Calculated properties

According to r2SCAN-L, TaCo₄Al₅ in #123 has a theoretical band gap of 0.00 eV.

At the DFT (PBEsol) level, Rh₃Ni (111) in #221 (t_film = 4.3 Å) shows a mean distance to the nearest neighbour of 2.558 Å, a distance between the film's outermost nuclei of 2.080 Å and a shortest distance between two atoms of 2.558 Å.

According to WC, LaCoSb₂ (100) in #129 (t_film = 8.7 Å) has a magnetic moment of 0.09 μB/atom.

According to DFT (r2SCAN), a substitutional I impurity at the S site (site 2 of 3) in germanium disulfide in #43 (on 1 of 24 sublattice sites) has a theoretical widest gap near the Fermi level of 0.947 eV and a theoretical gap between filled and empty levels of 0.625 eV. Measurements on undoped GeS2 (amorphous) find an optical gap of 3.07 eV.

According to DFT (r2SCAN), a neutral Fe-on-Pt antisite in Fe3Pt2Ni3 in Pmmm (32-atom cell, from the pure elements) has a formation energy of 1.01 eV.

At the BEEF-vdW level, the (010) surface of Y6C2N in C2/m (5.3 Å film) shows a theoretical band gap of 0.00 eV.

According to DFT (PBEsol), pentacopper silicide (10-10) in #189 (t_film = 7.6 Å) (remark: doubtful) has a density of states within about 0.2 eV of the Fermi level of 0.385 states/eV per atom.

According to DFT (r2SCAN), Cu substituting for Rh in SrMgRh4 in F-43m (3.12% Cu) has a lattice constant a of 7.479 Å, a mean distance from the doped site to its 6 nearest neighbours of 2.649 Å and a change in volume per atom of -0.218 %.

According to hybrid DFT (HSE06), Ta₅Ru₆Cu (001) in #71 (t_film = 6.6 Å) has a work function of 4.91 eV.

At the DFT (r2SCAN) level, the (10-11) surface of CoCu in R-3m (8.5 Å film) shows a magnetic moment of 0.90 μB/atom.

At the MACE-MPA-0 (machine-learned potential) level, the (001) surface of ScBiO3 in P21/c (7.5 Å film) shows a surface energy of 0.37 J/m2.

According to r2SCAN+rVV10, Y₃HfNi₈ in #160 has a density of states within about 0.4 eV of the Fermi level of 0.640 states/eV per atom.

At the hybrid DFT (HSE06) level, Sr₄Pb₄SiGe₃ in #6 shows a theoretical band gap of 0.00 eV.

According to DFT (r2SCAN), IrRhIn₂ (110) in #225 (t_film = 4.5 Å) has a mean distance to the nearest neighbour of 2.769 Å, a distance between the film's outermost nuclei of 2.616 Å and a shortest distance between two atoms of 2.764 Å.

According to DFT (r2SCAN), ZrTiAs2 in P63mc has a lattice constant a of 3.742 Å and a lattice constant c of 12.45 Å.

According to PBEsol+DMFT, Ti₃IrCo₂ in #123 has a largest lasting moment of a d shell in the paramagnet of 0.499 μB and a largest instantaneous moment of a d shell of 1.627 μB.